Calculated properties

Compound  Space group  Theory  Volume [Å³ per atom]
Cl₂Cs₂F₄S  I4/m  AM05  28.7
CsGeSb  P3m1  SCAN  35.9